DFT results

Formula; Case; Functional; Remark; Result
t-HfO2:Ni (P42/nmc) with 9.38% Ni on the cation sublattice and 4.69% charge-compensating V_O on the O sublattice; no applied stress, one SQS realization with cell contents Hf29Ni3O61; HSE06 on r2SCAN+rVV10 geometries; "not checked against measurements; the tetragonal cell is distorted, and is tetragonal only on average"; "highest filled level relative to the polar Pca21 phase's (aligned at the anions) 0.05 eV; lowest empty level relative to the polar Pca21 phase's (aligned at the anions) 0.68 eV"
rearranged form of amorphous Si3N4 with NH2 and NH; one impact of a neutral 15 eV Ar atom, incident along the normal, aimed at a point 0.1 Å from the middle of the widest gap between the top atoms, on a line that passes 1.87 Å from H 2.1 Å below the top and 0.54 Å from N 3.1 Å below the top, slab at 0 K, depths below the host's highest atom, negative above it; r2SCAN molecular dynamics; "one trajectory, not a mean; a learned potential made the glass"; "depth of the projectile (at 63.9 fs) 2.48 Å; depth of the projectile (at 91.5 fs) 2.69 Å; depth of the projectile (at 172.5 fs) 1.57 Å; depth of the projectile (at 222 fs) 0.42 Å; depth of the projectile (at 272.6 fs) -0.82 Å; depth of the projectile (at 337.5 fs) -2.53 Å"
clean TiN(100) surface; "reaction iPrOH → C3H7O* + H* (by C-H scission, with the H going to the surface's N; iPrOH = isopropanol), surface cell area 1.16 nm², p = 10 Pa"; transition-state theory on optB88-vdW//r2SCAN+rVV10; "r2SCAN+rVV10 missed its lab check on sticking probabilities; its electronic state is in doubt; with estimated vibrations"; log10 of the rate constant of the reaction from the adsorbed state in s⁻¹ (250 °C) 1.4
CH2NH2/ε-TaN(10-11) (N-terminated surface); -; rev-vdW-DF2; this method missed its lab check; formation energy (against CH4(g), NH3(g) and H2(g)) -0.61 eV
Co3/Co(0001); lowest total energy among the structures sampled, no cluster-surface reaction; r2SCAN+rVV10; this method missed its lab check; "binding energy per atom against isolated adatoms (positive if bound) 0.21 eV; energy to detach one atom as an isolated adatom 0.50 eV; binding energy per atom against free atoms (positive if bound) 4.16 eV"
H2O adsorbed on α-quartz SiO2(10-10) with 7.6 vicinal silanols per nm²; molecularly adsorbed at 0.76 per nm²; r2SCAN+rVV10; -; "net Bader charge on the adsorbate 0.03 e; vacuum level shift on adsorption -0.11 eV"
a-Ga-Zn-O (cation ratio Ga:Zn = 1:1); "Ga atom (bonded to 4 O; 3.49 Å from the defect) at interstitial H (charge -1; as H on metal; nearest metals Zn at 1.6 Å, Ga at 2.6 Å, Zn at 2.6 Å, Zn at 3.0 Å and Ga at 3.1 Å)"; HSE06 on r2SCAN geometries; "such values missed their lab check; a learned potential made the glass; usually not the lowest form at this charge"; quadrupole coupling C_Q of ⁷¹Ga -16.9 MHz
Sn(NMe2)4 adsorbed on 4H-SiC(0001), with one H on each top Si atom; molecularly adsorbed at 1.02 per nm²; r2SCAN+rVV10; -; "deformation energy of the surface 0.00 eV; deformation energy of the adsorbate 0.01 eV; interaction energy of the deformed adsorbate and surface -0.52 eV; nonlocal dispersion term of the adsorption energy -0.47 eV"